Computed values

GGA-PBEsol predicts that Au3Ge [No. 194] has an energy of formation of 0.05 eV/atom.
PET-OMAD-S (machine-learned potential) predicts that TiV2WN2 [Imm2] has an energy of formation of -0.96 eV/atom.
TPSS gives BaAl2Ga2O7 [P63/m] (remark: doubtful: it includes the strain energy of another functional's geometry) an energy of formation of -2.63 eV/atom.
GGA-PBEsol gives MgHg7S2Te6 [No. 6] an energy of formation of -0.25 eV/atom.
GGA-PBEsol predicts that K3Mg2ZnAs3O12 [C2] has an energy of formation of -1.85 eV/atom.
GGA-PBEsol gives Ba2ZnNAs [No. 11] an energy of formation of -0.80 eV/atom.
r²SCAN+D4 gives InGa5P6 [No. 25] (remark: doubtful: it includes the strain energy of another functional's geometry) an energy of formation of -0.48 eV/atom.
DFT-LDA predicts that a two-dimensional (2D) nanosheet of PtV2S6 [No. 12] (1 layer) (remark: doubtful: it includes the strain energy of another functional's geometry) has an energy of formation of -0.79 eV/atom.